Calculated properties

NaCuZrTe3 (space group Pnma); HISS; calculated minimum direct energy gap 0.921 eV
ZrMo4 (space group I4/m), (100) surface, 3.6 Å film; DFT (r2SCAN); work function φ 4.3 eV
gallium vanadate(001) (space group #12), 18.6 Å thick; DFT (PBEsol); valence band maximum below the vacuum level 7.0 eV
ClI2Rh (space group #12), two-dimensional (2D) nanosheet, 2 monolayers; r2SCAN+D3(BJ); cleavage energy 0.2 J/m2